DFT results

orthorhombic BaF2, Na at the Ba position, defect formation energy minimized over growth conditions by r²SCAN with HSE06 band edges (remark: further charges may be stable) → energy of defect formation with the Fermi level at the gap centre -1.50 eV
Ba1 Cu1 Sb1 (P63/mmc), neutral Sb vacancy, Sb-rich regime by r²SCAN+rVV10 (remark: ends as Cu on Sb's site beside a vacancy of Cu) → formation enthalpy 3.28 eV
Bi(0001)/B-terminated HfB2(0001) (aluminium diboride structure) interface by r²SCAN+rVV10 → effective work of adhesion min(W_sep, 2γ_metal) 0.46 J/m^2
Be1 K1 Te3 V1 (P21/m) by r²SCAN + spin-orbit coupling → magnetocrystalline anisotropy K 0.060 MJ/m³, magnetic anisotropy ΔE 0.064 meV per magnetic atom
film of NbAs(001) [I41md] on Ca2ZnN2(001) [I4/mmm] by r²SCAN+rVV10 (remark: this method failed a lab check: work of separation) → work of separation 1.78 J/m^2
Co4 Sb2 Sc1 (P42/mnm) by r²SCAN + spin-orbit coupling → mL(Sc) with spins along the c direction 0.011 μ_B, mL(Sc) with spins along the a direction 0.007 μ_B
BaAu4Al4 (I4/m) by r2SCAN → Au quadrupolar coupling constant CQ (absolute value) 446 MHz, highest-frequency Au NQR line 225 MHz
Co1 Fe1 Pt2 (Pmm2) by r²SCAN + spin-orbit coupling → magnetocrystalline anisotropy K 0.79 MJ/m³, magnetic anisotropy ΔE 0.13 meV per magnetic atom, anisotropy field Ba 1.5 T
Al1 Ca1 H5 (P21/c), mobile electrons by r²SCAN + spin-orbit coupling → thermopower at 300 K for a doping level of 1e+21 cm⁻³ -17 μV/K
Cl2 F2 K1 Rb1 (I4mm) by r²SCAN shifted to the HSE06 gap → Abbe number (νd) 24
S1 Zn1 (P63mc), mobile holes (h⁺) by HSE06 + spin-orbit coupling → thermopower at 300 K for a doping level of 1e+18 cm⁻³ 542 μV/K, thermopower at 300 K for a doping level of 1e+19 cm⁻³ 347 μV/K, thermopower at 300 K for a doping level of 1e+20 cm⁻³ 177 μV/K, thermopower at 300 K for a doping level of 1e+21 cm⁻³ 64 μV/K
Ag6SiO4(SO4) (I41/amd), at 300 K by r2SCAN → percent of heat-carrying phonon scattering due to four-phonon processes 14
Au6 Ca2 Ge1 (P-3m1), Mössbauer signal from 197Au nuclei by r2SCAN → Au quadrupole splitting -1.17 mm/s, Au-site Vzz -11.0 ×10²¹ V/m², EFG asymmetry parameter η at the Au site 0.23
Ag3 Mn1 S4 (I-42m) by r²SCAN + spin-orbit coupling → mL(Mn) with spins along the c direction -0.004 μ_B, mL(Mn) with spins along the a direction -0.002 μ_B
Au1 Ir1 Pt2 (R-3m), Mössbauer signal from 197Au nuclei by r2SCAN → Au quadrupole splitting 0.04 mm/s, Au-site Vzz 0.42 ×10²¹ V/m², EFG asymmetry parameter η at the Au site 0.00
Au1 Ba2 Cu1 N1 (P4/mmm) by r²SCAN+rVV10 → Au-site Vzz -7.08 ×10²¹ V/m², EFG asymmetry parameter η at the Au site 0.00, Au quadrupolar coupling constant CQ (absolute value) 93.6 MHz, highest-frequency Au NQR line 46.8 MHz